Calculated properties

r2SCAN gives the Zr-In compound Zr3In4 (space group #127) a net magnetization of 0.00 Bohr magnetons per atom. r2SCAN predicts that the titanium palladium germanide TiPdGe (space group #189) has a net magnetization of 0.00 Bohr magnetons per atom. r2SCAN gives the strontium copper selenide SrCu4Se4 (space group #166) a net magnetization of 0.00 Bohr magnetons per atom. r2SCAN+rVV10 gives ordered Na0.5Li0.5O (space group #194) a net magnetization of 0.00 Bohr magnetons per atom. r2SCAN gives Sc3Fe3SiAs2 (space group P-62m) a net magnetization of 0.25 Bohr magnetons per atom. LDA predicts that the rubidium potassium tin fluoride RbKSn2F6 (space group #146) has a net magnetization of 0.00 Bohr magnetons per atom. r2SCAN predicts that SiP2 (space group #58) has a net magnetization of 0.00 Bohr magnetons per atom. r2SCAN+rVV10 predicts that KTeSe (space group #15) has a net magnetization of 0.00 Bohr magnetons per atom. r2SCAN predicts that the V-W compound VW (space group #129) has a net magnetization of 0.00 Bohr magnetons per atom. vdW-DF-cx predicts that LiSn2Sb2 (space group R-3m) has a net magnetization of 0.00 Bohr magnetons per atom. r2SCAN+rVV10 predicts that the calcium gallium aluminum arsenide CaGaAlAs2 (space group #186) has a net magnetization of 0.00 Bohr magnetons per atom. r2SCAN+rVV10 gives TlSe-type In0.5Ga0.5Se a net magnetization of 0.00 Bohr magnetons per atom. r2SCAN+D4 predicts that CCl4 (space group #217) has a net magnetization of 0.00 Bohr magnetons per atom. r2SCAN+rVV10 predicts that 1T-TiS2 (space group #164) has a net magnetization of 0.00 Bohr magnetons per atom. r2SCAN gives MgPdCuGe (space group F-43m) a net magnetization of 0.00 Bohr magnetons per atom. r2SCAN predicts that Hf2BN (space group R-3m) has a net magnetization of 0.00 Bohr magnetons per atom. r2SCAN+D4 gives NbHS2 (space group #194) a net magnetization of 0.00 Bohr magnetons per atom. r2SCAN+rVV10 gives Na4H2Cl (space group #166) a net magnetization of 0.00 Bohr magnetons per atom. vdW-DF-cx gives joséite-B (Bi4Te2S) a net magnetization of 0.00 Bohr magnetons per atom. PBEsol predicts that the zinc chromium fluoride ZnCrF6 (space group #148) has a net magnetization of 0.25 Bohr magnetons per atom. r2SCAN+U gives NaSrFeF6 (space group P3) a net magnetization of 0.00 Bohr magnetons per atom. r2SCAN+rVV10 gives TlPN2 (space group #155) a net magnetization of 0.00 Bohr magnetons per atom. r2SCAN predicts that BaIr2C (space group P4/mmm) has a net magnetization of 0.00 Bohr magnetons per atom. r2SCAN+rVV10 gives CsSnIBr2 (space group #26) a net magnetization of 0.00 Bohr magnetons per atom.